Simulation summary

## Heusler AlPd<sub>2</sub>Ti
PBEsol+DMFT results
largest lasting moment of a d shell in the paramagnet: 0.238 μB
largest instantaneous moment of a d shell: 1.601 μB
mass enhancement of the quasiparticles: 1.185